ferroelectric orthorhombic hafnium oxide, Ta<sub>Hf</sub>–Al<sub>Hf</sub>, charge -1, spin 1/2, about C1 symmetry, nucleus: Al with 6 O at 1.89 to 2.10 Å, part of the defect, 3.73 Å from the atom with the most spin by r²SCAN on HSE06 geometries (remark: the electron may be partly the host's own) → atomic spin population (Voronoi partitioning) 0.000 electrons
4H-SiC (P63mc), vanadium (V, which isn't a vacancy) on Si's site next to interstitial F, 4H polytype, charge +1, spin 1/2, on the quasi-cubic site of Si, about C1 symmetry, nucleus: C with 3 Si at 1.82 to 1.87 Å and 1 V at 1.99 Å, 1.99 Å from the atom with the most spin by r²SCAN on HSE06 geometries → atomic spin population (Voronoi partitioning) 0.011 electrons